Simulation summary

[PET-OMAD-S (machine-learned potential)] BaIrZn₃ (I4mm) (remark: doubtful: it relaxed to a cell whose proportions differ from the given one's by over 8%; without LO-TO splitting): highest zone-center phonon frequency = 185 cm-1
[PET-OMAD-S (machine-learned potential)] Ga2AlB3N2P4 (Cm), +1.5% biaxial strain in the (001) plane: lowest optical phonon at the zone centre (negative if imaginary) = 100.7 cm⁻¹
[r2SCAN meta-GGA] TiAgCu4 (F-43m), +4.5% shear strain between [001] and [110]: lowest optical phonon at the zone centre (negative if imaginary) = 93.26 cm⁻¹
[GGA-PBEsol] Sr₂Pd (I4/mcm): volume = 32 Å³/atom
[r2SCAN meta-GGA] Ta₂AsPO₁₀ (P4̄m2) (remark: doubtful: two programs disagree under PBEsol): mean distance to the nearest neighbour = 1.664 Å, mean distance from As to its 4 nearest neighbours = 1.657 Å
[rev-vdW-DF2] Sc₄Nb₄SnGe₃ (I4mm): density of states within about 0.4 eV of the Fermi level = 0.789 states/eV per atom
[r2SCAN+D3(BJ)] HfPt2Se5Te (Cm) (remark: doubtful): hole mass (harmonic mean over directions) = 0.716 m_e
[r2SCAN meta-GGA] molybdenum diphosphide (MoP₂) (C2/m): shortest distance from P to its first shell of neighbours = 2.198 Å, longest distance from P to its first shell of neighbours = 2.734 Å
[r2SCAN meta-GGA] tetragonal YC2 (I4/mmm), -1% biaxial strain in the (001) plane: lowest optical phonon at the zone centre (negative if imaginary) = 345.5 cm⁻¹
[GLLB-SC] B₂CS (I4̄2d): hole mass (harmonic mean over directions) = 0.393 m_e
[WC] Ca₂TiSnO₆ (Fm3̄m) (remark: doubtful): mean electron effective mass = 2.08 m_e
[HSE06 hybrid DFT] LaY2Sn (P4/mmm): calculated band gap = 0.0 eV